Calculated properties

Hf3S5Se (Cm, No. 8), sheet, 1 ML | GLLB-SC (remark: doubtful) | electron effective mass 0.44 m0
Ge4SSeTe2 (Pm) | DFT (LDA) | electron effective mass 0.21 m0
Cu2SO4 (Fddd, No. 70), sheet, 1 ML | r2SCAN+D4 | electron effective mass 0.89 m0
Mo2WSe3Te3 (Cm, No. 8) | PBE+D3(BJ) (remark: doubtful) | electron effective mass 0.52 m0
Ca3Zn6As3BiP2 (P31m) | DFT-PBE | electron effective mass 0.14 m0
AlInGa6Sb8 (F-43m, No. 216) | DFT-r2SCAN | electron effective mass 0.03 m0
Sc4InAl2N7 (Cm, No. 8) | DFT-PBE | electron effective mass 0.47 m0
InGaSe3 (R3m, No. 160), sheet, 1 ML | PBE+D4 | electron effective mass 0.15 m0
ScCu2InO4 (C2/m, No. 12) | DFT-PBEsol | electron effective mass 0.51 m0
GaAlAsSb (R3m, No. 160) | PBE+D3(BJ) | electron effective mass 0.08 m0
In2Ga3AlAsP5 (P1) | DFT-PBE | electron effective mass 0.09 m0
Mg2Hg2ZnTe5 (Cm) | DFT-PBEsol | electron effective mass 0.07 m0